DFT results

Q: What does r2SCAN give for CoRuIr (Cmcm)?
A: The average partial charge on cobalt by Bader partitioning is 0.32 e, the average partial charge on ruthenium by Bader partitioning is 0.15 e and the average partial charge on iridium by Bader partitioning is -0.47 e.

Q: What does r2SCAN give for Sr₃Pd₈Au (R-3m)?
A: The average partial charge on strontium by Bader partitioning is 1.38 e, the average partial charge on palladium by Bader partitioning is -0.43 e and the average partial charge on gold by Bader partitioning is -0.70 e.